When GaRhCl$_{6}$ [C2] is calculated with r2SCAN+rVV10, the cell volume per atom is 22.3 Å3/atom.
When a neutral vacancy on the aluminum sublattice in topaz (Al$_{2}$SiO$_{4}$F$_{2}$) (Al-rich regime) is calculated with r²SCAN, the ΔE$_{f}$ without atomic relaxation is 16.10 eV and the variation of the total magnetic moment is 3 Bohr magnetons.
When tin replacing antimony in PtSiSb [Pbca] is calculated with HSE, the (0/-) thermodynamic transition level above the valence band edge is 0.00 eV and the (0/-) thermodynamic transition level below the conduction band edge is 0.38 eV.
When potassium replacing indium in IGZO [R3m] is calculated with r2SCAN with HSE06 band edges (remark: further charges may be stable), the full width at half maximum of the emission band at room temperature for electron capture at charge -1 is 0.56 eV.
We ran r2SCAN+rVV10 on PuPS$_{4}$ [P$\bar{1}$] and found that its J$_{s}$ is 0.40 T.
When the (110) surface of MoN [Pm-3m] (ending in half a plane of Mo2N2 over MoN) is calculated with r²SCAN, the outward relaxation of surface Mo atoms relative to the slab center is -0.27 Å and the outward relaxation of surface N atoms relative to the slab center is 0.11 Å.
When copper on the tantalum site in AgCu$_{2}$TaSe$_{4}$ [P$\bar{4}$2m] is calculated with DD-RSH-CAM (remark: further charges may be stable), the (+/-) thermodynamic transition level above the valence band edge is 0.78 eV, the (+/-) thermodynamic transition level below the conduction band edge is 2.03 eV, the (-/2-) thermodynamic transition level above the valence band edge is 1.69 eV, the (-/2-) thermodynamic transition level below the conduction band edge is 1.13 eV, the (2-/3-) thermodynamic transition level above the valence band edge is 2.34 eV and the (2-/3-) thermodynamic transition level below the conduction band edge is 0.47 eV.
When paired Hf-on-Mn and Mn-on-Hf antisites in HfMn [Fd$\bar{3}$m] (charge: 0) is calculated with r²SCAN, the site-exchange energy for two neighboring atoms is 1.18 eV.
We ran r2SCAN with HSE06 band edges on N on Se's site in La2O2Se [P-3m1] (in the growth that favours it most) and found that its formation energy E$_{f}$ of the defect with charge +1 for a Fermi level at the top of the valence band is 1.40 eV, its formation energy E$_{f}$ of the defect with charge 0 for a Fermi level at the top of the valence band is 2.11 eV and its formation energy E$_{f}$ of the defect with charge -1 for a Fermi level at the top of the valence band is 3.16 eV.
When a defect pair of scandium replacing hafnium and lanthanum replacing hafnium in ordered Hf$_{0.5}$Zr$_{0.5}$O$_{2}$ [Pc] (ordered alloy structure) is calculated with HSE (remark: the host may rearrange around La_Hf–Sc_Hf(+1); the host may rearrange around La_Hf(+1)), the pairing energy for (La$_{Hf}$–Sc$_{Hf}$)$^{+}$ formed from La$_{Hf}^{+}$ + Sc$_{Hf}^{0}$ (energy cost of separating the pair) is 0.99 eV.
When the (11-20) surface of Y3Mg3IrPdCu [P-6] (ending in Mg over Y and, on the other side, ending in 2 Mg over IrPdCu) is calculated with r²SCAN, the averaged surface energy E$_{surf}$ is 1.14 J/m2 and the average isotropic surface stress (positive = tensile) is 1.3 N/m.
We ran r2SCAN+rVV10 with HSE06 band edges on bromine replacing selenium in CuTiPSe$_{5}$ [P$\bar{1}$] (Wyckoff position 2i (0.06, 0.23, 0.53), at the chemical potential limit that most favours the defect) and found that its defect formation energy at mid-gap is 0.89 eV.
We ran HSE on the BiZrO$_{4}$(001) surface [P$\bar{1}$] (O termination above BiO, from the bulk band edges) and found that its CBM depth below vacuum is 4.45 eV.
We ran r²SCAN on the CaCu$_{2}$Sn$_{2}$(40$\bar{1}$) surface [C2/m] (Cu termination above CaSn$_{2}$) and found that its outward relaxation of surface Cu atoms relative to the slab center is -0.30 Å.
When the cubic perovskite caesium cadmium fluoride(210) surface (F (out of CsF) termination above CdF (out of CdF$_{2}$) and CsF, from the bulk band edges) is calculated with r²SCAN, the CBM depth below vacuum is 3.67 eV.
When gallium replacing germanium in GST-124 [R3m] (growth conditions giving the lowest defect formation energy) is calculated with r2SCAN+rVV10 with HSE06 band edges, the formation energy E$_{f}$ of the defect with charge 0 for a Fermi level at the top of the valence band is 0.52 eV and the formation energy E$_{f}$ of the defect with charge -1 for a Fermi level at the top of the valence band is 0.52 eV.
When a vacancy on the copper sublattice in SrCuScSe$_{2}$S [Cmcm] is calculated with r2SCAN with HSE06 band edges, the (0/-) thermodynamic transition level above the valence band edge is 0.02 eV and the (0/-) thermodynamic transition level below the conduction band edge is 1.59 eV.
When a vacancy on the aluminum sublattice in ordered In$_{1.5}$Al$_{0.5}$O$_{3}$ [R$\bar{3}$] (position 3a, x/a = 0, y/b = 0, z/c = 0) is calculated with HSE (remark: further charges may be stable), the (2+/+) thermodynamic transition level above the valence band edge is 0.32 eV, the (2+/+) thermodynamic transition level below the conduction band edge is 3.02 eV, the (+/0) thermodynamic transition level above the valence band edge is 1.39 eV, the (+/0) thermodynamic transition level below the conduction band edge is 1.95 eV, the (0/3-) thermodynamic transition level above the valence band edge is 1.80 eV and the (0/3-) thermodynamic transition level below the conduction band edge is 1.53 eV.
When interstitial H in Ba3SrO4 [Cmmm] is calculated with r2SCAN with HSE06 band edges, the (+/-) thermodynamic transition level above the valence band edge is 2.68 eV and the (+/-) thermodynamic transition level below the conduction band edge is 0.72 eV.
We ran r2SCAN with HSE06 band edges on Be on Ge's site in BeCdGe2P4 [I-4] (site 2b at 0 0 0.5, in the growth that favours it most) (remark: further charges may be stable) and found that its defect formation energy at mid-gap is 0.96 eV.
When a neutral vacancy on the carbon sublattice in Nb$_{2}$CAs MAX phase [P6$_{3}$/mmc] (C-rich regime) is calculated with r²SCAN, the energy of formation is 1.79 eV.
We ran r²SCAN on the L12 hafnium trialuminide(110) surface [Pm$\bar{3}$m] (half a layer of HfAl termination above 2 Al) and found that its outward relaxation of surface Hf atoms relative to the slab center is -0.18 Å and its outward relaxation of surface Al atoms relative to the slab center is 0.03 Å.
When silicon replacing nitrogen in molybdenum dinitride [P6$_{3}$/mmc] (equilibrated with the crystal's decomposition phases) is calculated with r2SCAN with HSE06 band edges, the defect formation energy at mid-gap is 6.39 eV.
We ran r²SCAN on a neutral vacancy on the selenium sublattice in manganese monoselenide [P6$_{3}$mc] (Se-rich regime) and found that its energy of formation is 4.08 eV.